{"compound": "rock salt MgO", "system": "vanadium-for-Mg substitution, charge state +1, 2 unpaired electrons", "method": "PBEsol", "radial distance R of the 4 nearest O atoms from V [angstrom]": 2.03, "interatomic distance r between V and its 5th–6th closest O atoms [angstrom]": 2.09}